{"compound": "NiRh3", "space_group": "P-6m2", "method": "TM", "remark": "not the ground state; doubtful", "average DOS within approximately ±0.2 eV of the Fermi level [states/eV per atom]": 1.847, "avg. Fermi velocity v_F [10⁵ m/s]": 2.756}
{"compound": "SiSTe", "space_group": "R-3m", "system": "-1.5% biaxial strain in the (0001) plane", "method": "r²SCAN+D3(BJ)", "average DOS within approximately ±0.2 eV of the Fermi level [states/eV per atom]": 0.309, "strain energy [meV/atom]": 5.924, "average in-plane stress (tensile positive) [GPa]": -2.764}
{"compound": "infinite-layer CuO2Sr", "method": "LDA (VWN)", "average DOS within approximately ±0.2 eV of the Fermi level [states/eV per atom]": 0.180, "avg. Fermi velocity v_F [10⁵ m/s]": 6.725}
{"compound": "MgCo2P2", "space_group": "I4/mmm", "method": "r²SCAN", "average DOS within approximately ±0.2 eV of the Fermi level [states/eV per atom]": 0.478}
{"compound": "HfIn3Pt3Zr2", "space_group": "Amm2", "method": "BEEF-vdW", "average DOS within approximately ±0.2 eV of the Fermi level [states/eV per atom]": 0.440}
{"compound": "C4HfNbTa2", "space_group": "Pmm2", "method": "r²SCAN", "average DOS within approximately ±0.2 eV of the Fermi level [states/eV per atom]": 0.308}
{"compound": "In4Sn", "space_group": "C2/m", "system": "ε_biax = +1.5% in the (001) plane, all other strains zero", "method": "GGA-PBEsol", "average DOS within approximately ±0.2 eV of the Fermi level [states/eV per atom]": 0.451, "strain energy [meV/atom]": 3.807, "average in-plane stress (tensile positive) [GPa]": 1.515}
{"compound": "LaScGa2", "space_group": "P4/mmm", "system": "-1% uniaxial strain along [001]", "method": "HISS", "average DOS within approximately ±0.2 eV of the Fermi level [states/eV per atom]": 0.443, "avg. Fermi velocity v_F [10⁵ m/s]": 5.252}
{"compound": "FeMgPt2", "space_group": "P4/mmm", "system": "biaxially strained by +1% in the (001) plane", "method": "r²SCAN+SOC", "average DOS within approximately ±0.2 eV of the Fermi level [states/eV per atom]": 0.532, "highest spin magnetic moment among all atomic sites [μ_B]": 3.366, "maximum magnitude of the site-projected orbital moment [μ_B]": 0.057}
{"compound": "ScPd2Ag", "space_group": "P4/mmm", "method": "AM05", "average DOS within approximately ±0.2 eV of the Fermi level [states/eV per atom]": 0.370, "avg. Fermi velocity v_F [10⁵ m/s]": 2.393}
{"compound": "Sn2W", "space_group": "I4/mcm", "method": "HSEsol+SOC", "average DOS within approximately ±0.2 eV of the Fermi level [states/eV per atom]": 0.273}
{"compound": "GaPd2Y", "space_group": "P6_3/mmc", "system": "under 9 GPa pressure", "method": "vdW-DF3-opt1", "average DOS within approximately ±0.2 eV of the Fermi level [states/eV per atom]": 0.500}
{"compound": "CGe3Sn2", "space_group": "P3m1", "system": "biaxially strained by +1.2% in the (10-10) plane", "method": "r²SCAN", "average DOS within approximately ±0.2 eV of the Fermi level [states/eV per atom]": 0.106, "strain energy [meV/atom]": 3.012, "average in-plane stress (tensile positive) [GPa]": 1.776}
{"compound": "Hf2NNb", "space_group": "Cmmm", "method": "OFR2", "average DOS within approximately ±0.2 eV of the Fermi level [states/eV per atom]": 0.492, "avg. Fermi velocity v_F [10⁵ m/s]": 3.712}
{"compound": "AgAuLaMg", "space_group": "R3m", "method": "vdW-DF-cx", "average DOS within approximately ±0.2 eV of the Fermi level [states/eV per atom]": 0.683, "avg. Fermi velocity v_F [10⁵ m/s]": 5.129}
{"compound": "B2CIr2La", "space_group": "I4/mmm", "method": "GGA-PBEsol", "average DOS within approximately ±0.2 eV of the Fermi level [states/eV per atom]": 0.402}
{"compound": "NiSiY", "space_group": "P4/nmm", "method": "HSE", "average DOS within approximately ±0.2 eV of the Fermi level [states/eV per atom]": 0.551, "G_VRH [GPa]": 56.79, "Young's modulus (Voigt–Reuss–Hill average) [GPa]": 143.8, "second-order elastic constant C11 [GPa]": 192.8, "second-order elastic constant C12 [GPa]": 57.57, "second-order elastic constant C13 [GPa]": 68.94}
{"compound": "Al5Ti3", "space_group": "Pmmm", "method": "TM", "average DOS within approximately ±0.2 eV of the Fermi level [states/eV per atom]": 0.575}
{"compound": "Ag2Au3Ba", "space_group": "P6/mmm", "method": "SCAN", "average DOS within approximately ±0.2 eV of the Fermi level [states/eV per atom]": 0.501}
{"compound": "Ag2CaGa", "space_group": "R-3m", "method": "LDA+SOC", "average DOS within approximately ±0.2 eV of the Fermi level [states/eV per atom]": 0.399, "avg. Fermi velocity v_F [10⁵ m/s]": 8.196}
{"compound": "Zr3Bi2", "space_group": "R-3m", "method": "r²SCAN+rVV10", "average DOS within approximately ±0.2 eV of the Fermi level [states/eV per atom]": 0.733}
{"compound": "Ag2AuIn", "space_group": "P4/mmm", "method": "r²SCAN+SOC", "average DOS within approximately ±0.2 eV of the Fermi level [states/eV per atom]": 0.269}
{"compound": "CoPtW", "space_group": "Imm2", "method": "r²SCAN+SOC", "average DOS within approximately ±0.2 eV of the Fermi level [states/eV per atom]": 0.739}
{"compound": "AlBiNb6", "space_group": "Pm-3", "method": "GGA-PBEsol", "average DOS within approximately ±0.2 eV of the Fermi level [states/eV per atom]": 1.302}